monoclinic Mg38GeO40 [P2/m] | HSE06 | density: 3.67 g/cm³ | energy above competing phases: 18 meV/atom
trigonal Hf9Sc8SrN18 [P-31m] | r2SCAN | density: 9.04 g/cm³ | cohesive energy: 6.95 eV/atom | states at Fermi level: 0.216 per eV per atom
trigonal Sc6K2S9 [P-31m] | r2SCAN | density: 2.76 g/cm³ | energy above competing phases: 41 meV/atom | cohesive energy: 5.17 eV/atom | states at Fermi level: 0.30 per eV per atom
MnFe3N4 [Pmc21] | r2SCAN | density: 5.25 g/cm³ | energy above competing phases: 63 meV/atom | cohesive energy: 4.74 eV/atom | states at Fermi level: 0.25 per eV per atom
Na2Sn2(SO4)3 [I213] | PBEsol | density: 3.51 g/cm³ | energy above competing phases: 13 meV/atom
monoclinic Sc8Gd7BaO15F [Cm] | r2SCAN | density: 5.36 g/cm³ | energy above competing phases: 152 meV/atom | cohesive energy: 6.34 eV/atom
1T-SnSe2 [P-3m1] | r2SCAN+rVV10 | density: 5.80 g/cm³ | energy above competing phases: -64 meV/atom | cohesive energy: 3.37 eV/atom; vs experiment: density = 6.01 g/cm³ (trigonal), cohesive energy = 3.03 eV per atom (heats of formation)
rhombohedral YGe6Te2 [R-3m] | r2SCAN | density: 5.29 g/cm³ | energy above competing phases: 80 meV/atom | cohesive energy: 3.95 eV/atom | states at Fermi level: 0.09 per eV per atom
tetragonal NpTl2O4 [I4/mmm] | r2SCAN | density: 9.04 g/cm³ | energy above competing phases: -7 meV/atom | cohesive energy: 4.97 eV/atom
monoclinic aluminum fluoride [P2_1/m] | r2SCAN | density: 2.70 g/cm³ | energy above competing phases: 21 meV/atom | cohesive energy: 5.41 eV/atom; vs experiment: AlF3 (R-3c): density = 3.07 g/cm³ (288 to 298 K), cohesive energy = 2067.5 kJ/mol, or 5.3571 eV per atom (298.15 K, enthalpy of atomisation at 298 K)
Sr18Ni9O35 [Immm] | r2SCAN | density: 5.53 g/cm³ | energy above competing phases: 42 meV/atom | cohesive energy: 5.02 eV/atom | states at Fermi level: 0.26 per eV per atom
tetragonal Ti6Hf2N8Te [P-4m2] | r2SCAN | density: 7.52 g/cm³ | energy above competing phases: 78 meV/atom | cohesive energy: 6.57 eV/atom | states at Fermi level: 0.37 per eV per atom
SnGe2 [Imma] | r2SCAN | density: 5.45 g/cm³ | energy above competing phases: 70 meV/atom | cohesive energy: 3.60 eV/atom | states at Fermi level: 0.04 per eV per atom
wurtz-stannite CdLi2GeO4 | r2SCAN | density: 4.70 g/cm³ | cohesive energy: 4.37 eV/atom
cubic CrCu3S4 [P-43m] | r2SCAN | density: 3.95 g/cm³ | energy above competing phases: 48 meV/atom | cohesive energy: 3.86 eV/atom | states at Fermi level: 0.29 per eV per atom
tetragonal UNa4O5 [I4/m] | r2SCAN | density: 5.24 g/cm³ | energy above competing phases: -64 meV/atom | cohesive energy: 4.93 eV/atom
rhombohedral Sn2SeS [R3m] | r2SCAN+rVV10 | density: 5.28 g/cm³ | energy above competing phases: 82 meV/atom | cohesive energy: 3.60 eV/atom
monoclinic Mo4Sn3PbO16 [Pm] | r2SCAN | density: 4.73 g/cm³ | energy above competing phases: 92 meV/atom | cohesive energy: 5.25 eV/atom
orthorhombic Bi3LiO8 [Cmmm] | r2SCAN+rVV10 | density: 8.16 g/cm³ | energy above competing phases: 92 meV/atom | cohesive energy: 3.76 eV/atom | states at Fermi level: 0.01 per eV per atom
ScGaO3 [R-3] | r2SCAN | density: 5.08 g/cm³ | energy above competing phases: 56 meV/atom | cohesive energy: 5.99 eV/atom
monoclinic MoTiHf2C4 [P2/m] | r2SCAN | density: 10.10 g/cm³ | energy above competing phases: 89 meV/atom | cohesive energy: 7.47 eV/atom | states at Fermi level: 0.37 per eV per atom
Pd6Zn2B [R-3] | r2SCAN | density: 10.26 g/cm³ | energy above competing phases: -1 meV/atom | cohesive energy: 4.16 eV/atom | states at Fermi level: 0.25 per eV per atom
tetragonal GaNaTe2 [I-42d] | r2SCAN | density: 4.27 g/cm³ | energy above competing phases: 5 meV/atom | cohesive energy: 2.83 eV/atom
MoO3 [C2] | r2SCAN | density: 4.02 g/cm³ | cohesive energy: 5.54 eV/atom; vs experiment: MoO3 (orthorhombic, Pnma): density = 4.692 g/cm³; MoO3 (rhombic, Pnma): cohesive energy = 5.5367 eV per atom (0 K)
cubic Be12Zn4Se15 [I-43m] | r2SCAN+rVV10 | density: 4.69 g/cm³ | energy above competing phases: 45 meV/atom | cohesive energy: 3.87 eV/atom
Ca2NiV2O9 [P-1] | r2SCAN+U | density: 3.59 g/cm³ | energy above competing phases: 84 meV/atom
NaZnSbSe4 [I-4] | r2SCAN+rVV10 | density: 4.43 g/cm³ | energy above competing phases: 102 meV/atom | cohesive energy: 2.91 eV/atom
cubic NiCo3 [Pm-3m] | r2SCAN | density: 9.14 g/cm³ | energy above competing phases: 14 meV/atom | cohesive energy: 4.72 eV/atom | states at Fermi level: 0.73 per eV per atom
NaHfS2 [P63/mmc] | r2SCAN | density: 5.64 g/cm³ | energy above competing phases: 54 meV/atom | cohesive energy: 5.00 eV/atom | states at Fermi level: 0.33 per eV per atom
orthorhombic Sn2Ca2SrO7 [Cmc2_1] | r2SCAN+rVV10 | density: 5.37 g/cm³ | energy above competing phases: 33 meV/atom | cohesive energy: 5.44 eV/atom
orthorhombic Zr2Pb2O7 [Imma], spin polarization neglected | r2SCAN | density: 7.62 g/cm³ | cohesive energy: 5.71 eV/atom
monoclinic Ti2HfO6 [C2/m] | r2SCAN | density: 5.54 g/cm³ | energy above competing phases: 46 meV/atom | cohesive energy: 7.08 eV/atom